Calculated properties

Compound  Case  Method  Remark  log10(k∞,max/s⁻¹) at 200 °C  log10(k∞,max/s⁻¹) at 300 °C  log10(k∞,max/s⁻¹) at 400 °C
gas-phase reaction Si(NH2)2(NMe2)2 → Si(NH2)2(NMe2) + NMe2  -  a collision-limit estimate on PBE0-D3(BJ)  not checked against measurements  -21.9  -14.4  -9.2
the gas-phase reaction Ru(C6H6)(cod) → Ru(C6H6) + cod  cod: 1,5-cyclooctadiene  a collision-limit estimate on r2SCAN-D4//PBE0-D3(BJ)  not checked against measurements  -20.2  -13.1  -8.0
gas-phase reaction TaF3(OH)2 → TaF2(OH)2 + F  -  a collision-limit estimate on PBE0-D3(BJ)  not checked against measurements  -45.8  -34.7  -27.0
the gas-phase reaction In(vinyl)3 → In(vinyl)2 + vinyl  -  a collision-limit estimate on PBE0-D3(BJ)  not checked against measurements  -12.4  -6.8  -2.8
gas-phase reaction PCl2(SH) → PCl2 + SH  -  a collision-limit estimate on ωB97M(2)//PBE0-D3(BJ)  not checked against measurements  -11.4  -6.4  -2.9
the gas-phase reaction BH3(NCMe) → BH3 + MeCN  NCMe: acetonitrile  a collision-limit estimate on ωB97M-V//PBE0-D3(BJ)  not checked against measurements  7.9  9.5  10.6
gas-phase reaction LaCp3(SMe2) → LaCp3 + Me2S  -  a collision-limit estimate on r2SCAN-D4//PBE0-D3(BJ)  not checked against measurements  10.7  12.0  12.9
gas-phase reaction BiFCl2 → BiCl2 + F  -  a collision-limit estimate on CCSD(T)//PBE0-D3(BJ)  not checked against measurements  -27.0  -19.4  -14.0
gas-phase reaction Ir(iPr-fmd)3 → Ir(iPr-fmd)2 + iPr-fmd  iPr-fmd: N,N'-diisopropylformamidinato  a collision-limit estimate on r2SCAN-D4//PBE0-D3(BJ)  not checked against measurements  -6.0  -1.0  2.5
gas-phase reaction PdMe2(tmeda) → PdMe(tmeda) + Me  tmeda: tetramethylethylenediamine  a collision-limit estimate on PBE0-D3(BJ)  not checked against measurements  -8.2  -3.4  0.0
the gas-phase reaction SiMe(NH2)3 → Si(NH2)3 + Me  -  a collision-limit estimate on r2SCAN-D4//PBE0-D3(BJ)  not checked against measurements  -21.1  -14.2  -9.3
gas-phase reaction BiMe2(OiPr) → BiMe2 + OiPr  -  a collision-limit estimate on r2SCAN-D4//PBE0-D3(BJ)  not checked against measurements  -7.8  -3.1  0.2